monoclinic boron carbide (Cm, monoclinic) by r²SCAN => volume 7 Å3/atom
monoclinic thallium molybdate (C2/m, monoclinic) by r2SCAN+rVV10 => E_form -1.7 eV atom⁻¹
orthorhombic lead fluoride (Pmn2₁, orthorhombic) by r²SCAN => E_form -2.5 eV atom⁻¹; vs expt.: PbF2 (phase not stated): formation enthalpy -664 kJ/mol (298 K)
rhombohedral Co₂PrCaO₆ (R32, rhombohedral) by r²SCAN (remark: 4f moments left out) => maximum local moment m_max 1.59 μB, net magnetization 0.39 T, unsigned degree of spin polarisation at E_F 52 %, energy advantage of parallel spin alignment over the best alternative arrangement 7 meV per magnetic atom
rhombohedral ZnNb₄C₃ (R3̄m, rhombohedral) by r²SCAN => density ρ 7.62 g/cm^3, cohesive energy 6.81 eV atom⁻¹, total density of states (TDOS) at E_F 0.294 per eV per atom
monoclinic LaNaGe₂Se₄ (Cm, monoclinic) by r²SCAN => smallest principal effective mass of holes 0.33 mₑ, largest principal effective mass of holes 3.30 mₑ, hole DOS mass 1.26 mₑ, splitting between the top two valence bands at the VBM 0.58 eV, minimum VB1–VB2 splitting over states near the VBM 0.24 eV, energy separation between the VBM and the opposite-spin valence band edge 0.00 eV
trigonal Sn₂Mg₂Th (P3̄m1, trigonal) by r2SCAN+rVV10 => volume 28 Å3/atom
hexagonal AlYSi (P6₃/mmc, hexagonal) by r²SCAN => magnetization M 0.0 μ_B/atom